PBEsol on rescaled r2SCAN geometries gives a free-standing 0.42 nm thick (110) film of RhAl [Pm-3m] (2 atomic layers, 300 K, current along [1-10]) (remark: not checked against measurements) a ballistic conductance per unit width of 5.63 G₀/nm, a ballistic conductance normalised to cross-sectional area of 1.04 ×10¹⁵ S/m², a ballistic conductance per unit area relative to bulk of 2.46 and a ratio of electrical conductivity to that of the bulk for a common constant relaxation time of 1.91.
r²SCAN predicts that C at the Σ9 (114)[1-10] symmetric tilt grain boundary in bcc Mo (1.19 solute atoms per nm²) (remark: this method missed its lab check) has an E_seg at the most stable site (reference: most stable site in bulk Mo, negative = bound) of -2.74 eV.
r2SCAN+rVV10 on rescaled rev-vdW-DF2 geometries predicts that substitutional Cl at the Si site 5.1 Å below the Si/Ti-terminated Ti5Si3(0001) surface (remark: the same calculation in rev-vdW-DF2 missed its lab check on pure metals; the slab may have a lower magnetic state) has a Cl-for-Si substitutional energy with μ(Cl) = E(HCl, gas) − ½E(H2, gas) and μ(Si) = E(solid Si) per atom of 2.24 eV.
HSE predicts that Se on O's site in wurtzite ZnO [P63mc] (charge +1, spin 1/2, about C1 symmetry, nucleus: O with 4 Zn at 1.93 to 2.02 Å, 3.21 Å from the atom with the most spin) has a principal component of A(¹⁷O) with the smallest absolute value of -1.05 MHz, an oxygen-17 hyperfine interaction tensor eigenvalue with the middle absolute value of -1.14 MHz, a ¹⁷O HFC principal value A_ii (greatest in magnitude) of -44.7 MHz and a core-polarization contribution to the ¹⁷O isotropic hyperfine coupling constant of 12.6 MHz.
RPBE//rev-vdW-DF2 gives the surface dissociation step CH3CH2CH3* + * → CH3CH2CH2* + H* on Al/Ir-terminated IrAl(110) a saddle-point energy with respect to the gaseous reactant of 1.00 eV.
r2SCAN+rVV10 gives an isolated slab with 4 metal-atom layers built from bulk P42/nmc Hf0.5Zr0.5O2 in the (110) orientation (indexed on a 3.6 × 3.6 × 5.2 Å cell, Hf and Zr in alternate planes, in-plane lattice relaxed, with areas as cut, bare, held to its symmetry) (remark: not checked against measurements; keeps its phase only while its symmetry is held) a mean QTAIM charge of the cations in cation plane 1 from the surface (top and bottom averaged) of 2.59 e and a mean QTAIM charge of the cations in cation plane 2 from the surface (top and bottom averaged) of 2.66 e.
r²SCAN gives Pd substituting for Al at the (110) antiphase boundary in NiAl [Pm-3m] (with a shift of 1/2[1-11], after sliding sideways from the ideal structure) (remark: not checked against measurements; the reference site may not be converged) a segregation energy at the site closest to the fault plane (negative = bound) of -0.290 eV.
ωB97M-V without VV10//ωB97X-D3(BJ) gives gaseous RuFCl (name: chlorofluororuthenium) (remark: not checked against measurements) a static electronic polarizability (α_xx + α_yy + α_zz)/3 of 7.10 Å3.
HSE predicts that substitutional Se on the O site in InGaZnO4 [P2/m] (with its cations ordered, on the O site with 1 Ga + 3 In neighbours at a mean 2.15 Å, net spin 1 μB at charge +1 and 0 μB at charge 0, in a metastable form at charge +1) (remark: one charge is never the lowest (negative U); such values missed their lab check) has a full width at half maximum of the emission band at 0 K for electron capture at charge +1 of 0.47 eV.
r²SCAN gives In2O3 (Ia-3) with Nb on 6.25% of the In sites (1.9×10²¹ cm⁻³) (periodic array of neutral dopants, site beside 6 O, at the undoped r2SCAN lattice, site symmetry 2, no spin-orbit coupling) (remark: not checked against measurements; another form is close in energy, and other methods may prefer it) a mean energy of the minority-spin Nb d level in the conduction band (above the valence band edge) of 4.80 eV, a bottom of the minority-spin Nb d level in the conduction band (above the valence band edge) of 4.11 eV, a top of the minority-spin Nb d level in the conduction band (above the valence band edge) of 5.55 eV, an electron filling of the minority-spin niobium d level within the conduction band of 0.0 % and a share on Nb of the minority-spin Nb d level in the conduction band of 54 %.
r2SCAN+rVV10 gives a C atom (in C6H6N; bonded to H and 2 C, and to 2 W of the surface) of the adsorbed product of the step aniline → NHPh* + H* (aniline dissociates at a bond to H) on adsorbate-free W (110) facet (coverage 0.88 per nm²) (remark: the product may have lower forms) an internuclear distance of the carbon-hydrogen bond of 1.09 angstrom, a shortest C–C bond length of 1.46 angstrom, a maximum bond distance r_max(C–C) of 1.47 angstrom, a shortest C(adsorbate)–W(surface) bond length of 2.47 angstrom, a d_max(C–W_surf) of 2.70 angstrom and a height along the surface normal, measured from the adsorbate-free slab's topmost heavy atom of 2.1 angstrom.
HSE gives the As–vacancy pair (As_Si–V_Si) in Si (net spin 1 μB at charge 0 and 0 μB at charge -1) (remark: the spin is unsure) an acceptor level (0/−) above E_v of 0.80 eV and an acceptor level (0/−) below E_c of 0.34 eV.
r²SCAN gives oxygen at the coincidence-lattice interface between the (111) face of Cu and the (0001) face of Ru (one solute atom per 0.72 nm², matched at 13:12 surface cells, rotated by 16.1°, Ru strained by -2.7% and -2.7%) (remark: this method missed its lab check; an idealized interface, with no sites tried inside the Ru; the conductor would break within itself first) a Rice-Wang ΔW_sep per solute, solute retained on the cleaved Cu surface (< 0 embrittling) of -1.06 eV and an areal change in interface separation energy caused by the solute, solute left on the Cu surface of -0.24 J/m^2.
transition-state theory on r2SCAN+rVV10 gives HfCl4 adsorbed on a full inhibitor layer of hexafluoroacetylacetone (enol) (bound by Hhfac + NH2* → C5HO2F6* + NH3; 1.7 per nm²) on a-Si3N4 with 4.3 NH2/nm² and 4.3 NH/nm² (1.16 nm² cell) (remark: not checked against measurements; one patch of a glass that a learned potential made; the slab has a lower form; with estimated vibrations) an Arrhenius activation energy E_a,des for desorption of the intact molecule, T = 250 °C of 0.90 eV, a log10(A_des / s⁻¹) for molecular desorption at 250 °C of 18.8, a 150 °C rate constant for desorption as the intact molecule, as log10(k/s⁻¹) of 8.0, a 250 °C rate constant for desorption as the intact molecule, as log10(k/s⁻¹) of 10.1 and a 350 °C rate constant for desorption as the intact molecule, as log10(k/s⁻¹) of 11.4.
r²SCAN gives an O atom (bonded to 2 In and 1 Ga; 3.15 Å from the defect) at an O vacancy holding one H (charge -1; as H on metal; the missing O was bonded to 3 In and 1 Zn; nearest metals Zn at 1.9 Å, In at 2.2 Å, In at 2.2 Å, In at 2.8 Å and Zn at 3.5 Å) in amorphous multicomponent oxide with In, Ga and Zn cations in a mole ratio of 2:1:1 (remark: such values missed their lab check; a learned potential made the glass; it may ionize in a larger cell; metals trap two of the electrons, and in HSE06 such forms are almost never as stable as charge +1) a ¹⁷O quadrupole coupling constant (C_Q) of 5.03 MHz and an EFG asymmetry parameter η of 0.34.
scalar-relativistic r2SCAN gives an isolated pair of neutral W atoms (lowest electronic state found) an energy of the HOMO with the atoms 1 Å apart of -3.53 eV, an energy of the HOMO with the atoms 1.1 Å apart of -3.60 eV, an energy of the HOMO with the atoms 1.2 Å apart of -3.69 eV, an energy of the HOMO with the atoms 1.3 Å apart of -3.83 eV, an energy of the HOMO with the atoms 1.4 Å apart of -4.00 eV and an energy of the HOMO with the atoms 1.5 Å apart of -4.20 eV.
r2SCAN+rVV10 predicts that tetragonal (P42/nmc) Hf0.5Zr0.5O2 with Sc on 18.8% of the cation sites and compensating vacancies on 4.69% of the O sites (stress-free, one quasi-random Hf13Zr13Sc6O61 cell) (remark: the tetragonal cell is distorted, and is tetragonal only on average; nearer to cubic than to tetragonal) has an average Bader charge of Sc of 2.13 e, an average Bader charge of Hf of 2.73 e, an average Bader charge of Zr of 2.69 e and an average Bader charge of O of -1.36 e.
r2SCAN+rVV10//rev-vdW-DF2 gives the reaction between adsorbed Ir(acac)3 and one O adatom that leaves Ir(CH3C(O)CC(CH3)O)(acac)2 and OH bound to Ir(211) (acac: acetylacetonate) (remark: this method puts whole depositions too far uphill) a reaction energy relative to isolated adsorbed species, without coadsorbate interactions of -1.57 eV.
unimolecular rate theory on r2SCAN-D4//PBE0-D3(BJ) gives gaseous Al(CH3CH(CH3)O)(N(CH3)2)2 (10 Pa in 100 Pa of N2) (remark: the same calculation in ωB97M-V missed its lab check on main-group rates) a log10 k_uni (k_uni in s⁻¹, summed over all one-step decomposition channels) at 100 °C of -6.4, a log10 k_uni (k_uni in s⁻¹, summed over all one-step decomposition channels) at 200 °C of -2.2, a log10 k_uni (k_uni in s⁻¹, summed over all one-step decomposition channels) at 300 °C of 0.6, a log10 k_uni (k_uni in s⁻¹, summed over all one-step decomposition channels) at 400 °C of 2.5 and a T at which k_uni,tot = 0.01 s⁻¹ (one-step decomposition) of 205 °C.
LAK gives SrIrIn2 [Cmcm] (r2SCAN structure, axes a < c < b) a v_F (Fermi-surface average) of 6.21 ×10⁵ m/s.
r2SCAN on r2SCAN+rVV10 geometries gives reacted acetylacetone (enol) (inserted into a surface Ge-Si bond) on dimerized (100) face of Si0.5Ge0.5, each dimer carrying OH on its silicon atom and H on its germanium atom, with the OH groups zigzagging from side to side along the row (coverage 0.82 per nm²) (remark: one random arrangement of the alloy; other products may be lower) an adsorbate-induced vacuum level shift relative to the adsorbate-free surface of -0.01 eV.
LDA on r2SCAN geometries predicts that 1/2[1-11](110) slip in V [Im-3m] (under 3% compressive strain along the plane's normal, counting the work against that constant stress) (remark: not checked against measurements) has an unstable stacking-fault energy, relaxed only along the normal of 850 mJ/m².
r2SCAN+rVV10//rev-vdW-DF2 predicts that RuI adsorbed on Ru(0001) (remark: the same calculation in rev-vdW-DF2 missed its lab check; a pose with a barely broken bond is lower; some starts fell apart, so it may be short-lived) has a formation energy (reference species: Ru(s), HI(g), H2(g)) of -0.87 eV.
RPBE on rescaled r2SCAN geometries gives H migration by the interstitial mechanism in Ta2AlC [P63/mmc] (remark: not checked against measurements) an E_m in the (001) plane (w/o ZPE) of 0.43 eV and an energy barrier to diffusion parallel to the (001) plane with zero-point vibrational energy from r2SCAN of 0.44 eV.
r2SCAN-D4//ωB97X-D3(BJ) gives gas-phase DEA with rearrangement of the fragment anion (e⁻ + Al(OAc)3 → Al(OAc)2⁻ + OAc) (remark: not checked against measurements) a reaction threshold energy from thermochemistry at 0 K of 4.68 eV.
r²SCAN gives a-In-Zn-O (In:Zn = 2:1) containing an H_i defect (charge +1, as a hydroxyl whose O is bonded to Zn at 2.14 Å, In at 2.17 Å, In at 2.22 Å, with the next O 2.07 Å from H) (remark: a learned potential made the glass; this method's wavenumbers just missed their lab check) a calculated harmonic O-H stretch frequency of 3475 cm^-1, an O–H bond distance of 0.980 angstrom and a Bader net charge on hydrogen of 0.61 e.
RPBE//rev-vdW-DF2 gives Ti(CH3CH(CH2)CH3)Cl3 adsorbed on Al-terminated γ-TiAl(110) (remark: the same calculation in rev-vdW-DF2 missed its lab check) an E_f (vs. Ti(s), CH4(g), HCl(g), H2(g)) of -1.19 eV.
GGA-PBEsol gives the 180° DW parallel to (10-10) in R3c LiTaO3 (the X wall, at -3% biaxial strain across the polar axis) (remark: not checked against measurements) a domain wall energy of 100.7 mJ/m², a ΔE‡ for a one-step displacement of the whole domain wall, per wall area of 26.0 mJ/m² and a polarization change across the domain wall of 134.0 μC/cm².
ωB97M-V//ωB97X-D3(BJ) predicts that the gas-phase dissociation Mg(NEtMe)(OH) → Mg(OH) + NEtMe (remark: not checked against measurements) has a bond cleavage energy at 0 K of 2.96 eV.
r²SCAN gives a Ca–Si defect pair (Ca_Hf–Si_Hf) in m-HfO2 (charge -2, C1 symmetry, atom: the defect's Si, with 4 O as neighbours) (remark: the structure may be metastable in r2SCAN) a single-atom spring constant k_max along the stiffest direction with all other atoms clamped of 41.8 eV/Å², an intermediate principal value of the onsite force-constant tensor Φ_ii (all other atoms clamped) of 37.3 eV/Å² and a self-force constant along the softest principal axis with the rest of the lattice frozen of 30.6 eV/Å².
LAK on r2SCAN geometries gives an O atom (bonded to 3 In; 3.92 Å from the defect) at an O vacancy holding one H (charge +1; as H on metal; the missing O was bonded to 3 In; nearest metals In at 2.0 Å, In at 2.2 Å, In at 2.2 Å, Ga at 3.0 Å and Zn at 3.1 Å) in amorphous multicomponent oxide with In, Ga and Zn cations in a mole ratio of 4:2:3 (remark: such values missed their lab check; a learned potential made the glass) a ¹⁷O quadrupole coupling constant (C_Q) of 5.71 MHz.
r²SCAN gives N on O's site in amorphous In-Ga oxide (In:Ga = 1:2) (mean over sites) (remark: a learned potential made the glass; not checked against measurements, and a related check on crystals missed) an energy change on filling the oxygen vacancy from ½N2 (charge 0 before and -1 after, Fermi level at the conduction band edge, negative if favourable) of -0.10 eV and an energy change on filling the oxygen vacancy from ½N2 (charge +2 before and -1 after, Fermi level at the conduction band edge, negative if favourable) of -0.08 eV.